Computed values

We ran RPBE//rev-vdW-DF2 on the reaction Ru(cymene)(chd)* → Ru(chd)* + cymene* on Ru(10-15) precovered with 5.9 CO per nm² (1.69 nm² cell, chd: 1,3-cyclohexadiene, cymene: p-cymene) (remark: an adsorbate's ring lies on the surface, and has nearly left its metal; the barrier may be too high, as the path starts above the reactants' lowest state; only an estimate, as no saddle converged; the reactant is unbound in this method, so this means little) and found that its transition-state energy relative to the adsorbed reactant is 1.49 eV.
When Ir(CH<sub>2</sub>CHCH<sub>2</sub>)<sub>3</sub>(a) → Ir(CH<sub>2</sub>CHCH<sub>2</sub>)<sub>2</sub>(CH<sub>2</sub>CCH<sub>2</sub>)(a) + H(a) on the Ir(111) surface with a preadsorbed oxygen density of 7.4 atoms/nm² (1.61 nm² cell) is calculated with RPBE//rev-vdW-DF2 (remark: the barrier may be far too high, as the path may not begin at the reactant's lowest pose; the reactant is unbound in this method, so this means little), the transition-state energy relative to the adsorbed reactant is 1.00 eV.